First-principles data

Formula  Space group  System  Method  Remark  Result
hexagonal MgZn2S3  P6_3mc  Cl replacing S (next to 3 Mg and 1 Zn), 16.7% Cl doping  r2SCAN  doubtful: the moment doesn't fit the electron count, so bands are partly filled on this k-mesh  total spin moment per cell 0.714 μ_B; maximum spin magnetic moment on a single atom 0.118 μ_B
monoclinic Mg8O2AsS5  Cm  distant dopant pair  AM05  -  total spin moment per cell 2 μ_B; maximum spin magnetic moment on a single atom 0.324 μ_B
tetragonal CrAg3S4  I-42m  neutral vacant Cr site, periodic cell with 32 atoms  HISS  doubtful: the cells may be in different spin or electronic states, so their differences needn't come from the stated change  total spin moment per cell 2 μ_B
thortveitite-type Y2Si2O7  -  Ag replacing Y, 16.7% Ag doping  r2SCAN+D3(BJ)-ATM  -  total spin moment per cell 2 μ_B; maximum spin magnetic moment on a single atom 0.812 μ_B
rhombohedral Ba2BiTaO6  R-3  Ge replacing Ta, substitution level 1/4  r2SCAN  doubtful  total spin moment per cell 1 μ_B
2H-WS2  -  Si replacing S, substitution level 1/16  rVV10  doubtful: the moment doesn't fit the electron count, so bands are partly filled on this k-mesh  total spin moment per cell 0.694 μ_B; maximum spin magnetic moment on a single atom 0.200 μ_B
MnFe2Al  I4/mmm  As substituting for Al, 1 in 8  PBEsol  doubtful: the moment doesn't fit the electron count, so bands are partly filled on this k-mesh  total spin moment per cell 1.203 μ_B; maximum spin magnetic moment on a single atom 2.392 μ_B
tetragonal Ca2NiN2  I4/mmm  As replacing N, substitution level 1/12  PBEsol  doubtful: it relaxed to a cell whose proportions differ from the given one's by over 8%  total spin moment per cell 0.122 μ_B; maximum spin magnetic moment on a single atom 0.939 μ_B
chalcopyrite ZnSnP2  -  Zr replacing Zn, substitution level 1/10  PBEsol  -  total spin moment per cell 1.922 μ_B; maximum spin magnetic moment on a single atom 0.564 μ_B
orthorhombic PbB4O7  Pmn2_1  P replacing O (site 1 of 4), substitution level 1/28  PBEsol  -  total spin moment per cell 1 μ_B; maximum spin magnetic moment on a single atom 0.284 μ_B
Cu2ZnO4  C2/c  neutral Zn-on-Cu antisite, 28-atom cell  TPSS  -  total spin moment per cell 1 μ_B; maximum spin magnetic moment on a single atom 0.157 μ_B
scheelite-type BaMoO4  -  Li replacing Mo, substitution level 1/8  PBEsol  -  total spin moment per cell 5 μ_B; maximum spin magnetic moment on a single atom 1.000 μ_B
In5Al3P7As  R3m  Si substituting for P (site 6 of 7), 1 in 28  PBEsol  doubtful: the moment doesn't fit the electron count, so bands are partly filled on this k-mesh  total spin moment per cell 0.555 μ_B; maximum spin magnetic moment on a single atom 0.094 μ_B
orthorhombic La3CuO6  Cmc2_1  neutral vacant O site (site 4 of 4), periodic cell with 40 atoms  PBEsol  -  total spin moment per cell 6 μ_B; maximum spin magnetic moment on a single atom 0.770 μ_B
stannite Cu2CdSnSe4  I-42m  Cr replacing Sn, substitution level 1/4  r2SCAN+rVV10  -  total spin moment per cell 2 μ_B; maximum spin magnetic moment on a single atom 2.763 μ_B
cubic SrTiO3  Pm-3m  Hf replacing Sr, substitution level 1/8  PBEsol  doubtful: the cell's symmetry or starting geometry may have kept it from a lower structure  total spin moment per cell 0.227 μ_B; maximum spin magnetic moment on a single atom 0.020 μ_B
tetragonal MgCd6ZnSe8  I-4m2  neutral vacant Cd site, periodic cell with 32 atoms  r2SCAN+D3(BJ)-ATM  doubtful: the moment doesn't fit the electron count, so bands are partly filled on this k-mesh  total spin moment per cell 1.25 μ_B; maximum spin magnetic moment on a single atom 0.210 μ_B
monoclinic In7GaTe4Se4  Pm  Bi replacing Te (site 1 of 4), substitution level 1/8  rVV10  doubtful: the moment doesn't fit the electron count, so bands are partly filled on this k-mesh  total spin moment per cell 0.551 μ_B; maximum spin magnetic moment on a single atom 0.142 μ_B
orthorhombic ordered Mg0.375Zn0.625O  Fmm2  Au replacing Mg (site 2 of 2), substitution level 1/6  r2SCAN+D3(BJ)  -  total spin moment per cell 1 μ_B; maximum spin magnetic moment on a single atom 0.453 μ_B
alpha-cristobalite SiO2  -  C replacing O, 12.5% C doping  PBEsol+D3  -  total spin moment per cell 2 μ_B; maximum spin magnetic moment on a single atom 0.542 μ_B
Ga2S2Te  I41md  Ca substituting for Ga, 25% Ca  AM05  -  total spin moment per cell 1 μ_B; maximum spin magnetic moment on a single atom 0.232 μ_B
tetragonal Rb3MgH5  I4/mcm  Sb replacing Mg, substitution level 1/4  WC  -  total spin moment per cell 1 μ_B; maximum spin magnetic moment on a single atom 0.415 μ_B
α-GeTe  R3m  vanadium replacing Ge, substitution level 1/16  TASK  -  total spin moment per cell 3 μ_B; maximum spin magnetic moment on a single atom 2.697 μ_B
cubic AlN  F-43m  Co replacing Al, 12.5% Co doping  r2SCAN  -  total spin moment per cell 4 μ_B; maximum spin magnetic moment on a single atom 2.719 μ_B